Computed values

With r2SCAN on r2SCAN+rVV10 geometries, we obtain for a surface N atom (bonded to H and Si, and to Sb of the adsorbate; accepting an H bond from N, donating an H bond to N; level with the adsorbate-free surface's top heavy atom) beside the adsorbed product of the step N-H* + SbCl3 → N-SbCl2* + HCl on β-Si3N4(0001) with 6.0 NH2 and 6.0 NH per nm² (coverage 0.67 per nm²) (remark: the product may have lower forms) a Q_Bader of N (ground state) of -1.74 e.